Task: estimate the HSE06+BSE result for LuYPSbO8 (I-4m2) (constrained to the YLuPAsO8 lattice) (remark: doubtful).
Answer: binding energy of the lowest direct exciton 0.914 eV, energy of the lowest bright exciton 4.528 eV and refractive index at 589 nm with excitons 1.876

Task: estimate the HSE06+BSE result for lithium peroxide (C2/m) (uniaxial strain ∥ [010]: -3.6%).
Answer: binding energy of the lowest direct exciton 2.741 eV and energy of the lowest bright exciton 4.181 eV

Q: What does HSE06+BSE give for TaNaN2 (I-42d)?
A: The binding energy of the lowest direct exciton is 0.381 eV, the energy of the lowest bright exciton is 3.476 eV and the refractive index at 589 nm with excitons is 2.581.

Task: estimate the HSE06+BSE result for V2PbSrO8 (P-3).
Answer: binding energy of the lowest direct exciton 1.096 eV, energy of the lowest bright exciton 3.011 eV and refractive index at 589 nm with excitons 2.136

Task: estimate the HSE06+BSE result for scheelite-type barium molybdate.
Answer: binding energy of the lowest direct exciton 2.029 eV, energy of the lowest bright exciton 3.882 eV and refractive index at 589 nm with excitons 1.949

Q: What does HSE06+BSE give for ferroelectric orthorhombic hafnia?
A: The binding energy of the lowest direct exciton is 0.577 eV, the energy of the lowest bright exciton is 5.726 eV and the refractive index at 589 nm with excitons is 2.252.
Experiment gives HfO2 (phase not stated) a refractive index of 1.95 (infrared).

Task: estimate the HSE06+BSE result for MgRbCl3 (Pm-3m).
Answer: binding energy of the lowest direct exciton 0.618 eV, energy of the lowest bright exciton 5.396 eV and refractive index at 589 nm with excitons 1.813

Q: What does HSE06+BSE give for RbCsO (F-43m)?
A: The binding energy of the lowest direct exciton is 0.685 eV.